Formula; System; Theory; Remark; NQCC C_Q for Ga-71 [MHz]
amorphous InGaZnO4 generated with a cooling rate of 3 K/ps; "Ga atom (bonded to 4 O; 2.71 Å from the defect) at interstitial H (charge -1; as H on metal; nearest metals In at 1.9 Å, In at 2.0 Å, Ga at 2.7 Å, Ga at 2.8 Å and Zn at 3.0 Å)"; LAK on r²SCAN geometries; "such values missed their lab check; a learned potential made the glass; usually not the lowest form at this charge"; -8.1